Computed values

| crystal | symmetry | case | method | remark | result |
|---|---|---|---|---|---|
| Pt | Fm-3m | free-standing 0.68 nm thick (111) film, 3 atomic layers | PBEsol + non-self-consistent spin-orbit coupling | - | Fermi-level DOS per atom 1.63 states/(eV atom) |
| Au | Fm-3m | free-standing 1.91 nm thick (111) film, 8 atomic layers | PBEsol on rescaled r2SCAN geometries | - | Fermi-level DOS per atom 0.298 states/(eV atom) |
| tantalum disilicide (TaSi<sub>2</sub>) | P6<sub>2</sub>22 | random distribution of interstitial oxygen, 3.2 per 100 lattice sites | LDA on PBEsol geometries | the interstitials may not be on their most stable site | Fermi-level DOS per atom 0.34 states/(eV atom) |
| amorphous Rh80N20 | - | melt-quenched | r2SCAN on PBEsol geometries | some light atoms bonded to each other; a learned potential made the glass | DOS(E<sub>F</sub>) 1.1 states/(eV atom) |
| rhodium silicide (RhSi) | Pnma | unsupported nanowire of diameter 0.75 nm with its axis along [010], made, 10 atoms per repeat, as Rh5Si5 | RPBE on rescaled r2SCAN geometries | functionals differ widely on its moments; its moments gain little, and may vanish with more k-points | Fermi-level DOS per atom 0.676 states/(eV atom) |
| AuAl | P2<sub>1</sub>/m | vacancies created by randomly removing Au atoms, 6.0 per 100 lattice sites, or 12% of the Au sites | PBEsol | the perfect host distorts too; a cell changed shape, which a film might not allow | Fermi-level DOS per atom 0.25 states/(eV atom) |
| osmium (Os) | P6<sub>3</sub>/mmc | unsupported nanowire of diameter 0.73 nm with its axis along [0001], made, 13 atoms per repeat | PBEsol on rescaled r2SCAN geometries | functionals differ widely on its moments | Fermi-level DOS per atom 1.78 states/(eV atom) |
| scandium trialuminide (Al<sub>3</sub>Sc) | Pm-3m | random distribution of interstitial oxygen, 5.8 per 100 lattice sites | LDA on PBEsol geometries | - | Fermi-level DOS per atom 0.35 states/(eV atom) |
| cobalt aluminide (CoAl) | Pm-3m | vacancies created by randomly removing Co atoms, 2.8 per 100 lattice sites, or 6% of the Co sites | LDA on PBEsol geometries | - | Fermi-level DOS per atom 0.35 states/(eV atom) |
| non-crystalline YAl | - | melt-quenched | PBEsol | even the perfect host changes shape in PBEsol, so it may not keep this structure; a learned potential made the glass | DOS(E<sub>F</sub>) 0.86 states/(eV atom); energy above the Cmcm crystal 0.115 eV/atom |
| Ir | Fm-3m | free-standing 1.16 nm thick (100) film, 6 atomic layers, with 6.7 H atoms/nm² adsorbed in an ordered layer on the top face | RPBE on rescaled r2SCAN geometries | - | N(E<sub>F</sub>) per atom of the conductor 1.03 states/(eV atom) |
| rhodium aluminide (RhAl) | Pm-3m | unsupported nanowire of diameter 0.48 nm with its axis along [100], made, 4 atoms per repeat, as Al2Rh2 | r2SCAN | magnetic here, unlike the bulk, perhaps spuriously | Fermi-level DOS per atom 0.256 states/(eV atom) |
| cobalt (Co) | P6<sub>3</sub>/mmc | freestanding 1.06-nm-thick (10-10)-oriented thin film, 10 atomic layers, both faces Co-terminated and cut 0.71 Å above the next layer | r2SCAN on rescaled PBEsol geometries | - | Fermi-level DOS per atom 0.813 states/(eV atom) |
| trichromium silicide (Cr<sub>3</sub>Si) | Pm-3n | vacancies created by randomly removing Si atoms, 6.2 per 100 lattice sites, or 25% of the Si sites | PBEsol | - | Fermi-level DOS per atom 0.65 states/(eV atom) |
| TaN | Fm-3m | randomly placed N vacancies, 2.9 per 100 lattice sites, or 6% of the N sites | r2SCAN on PBEsol geometries | the perfect host distorts too | Fermi-level DOS per atom 0.31 states/(eV atom) |
| niobium metal (Nb) | Im-3m | unsupported nanowire of diameter 1.24 nm with its axis along [111], made, 19 atoms per repeat | r2SCAN | magnetic here, unlike the bulk, perhaps spuriously; functionals differ widely on its moments | Fermi-level DOS per atom 1.04 states/(eV atom) |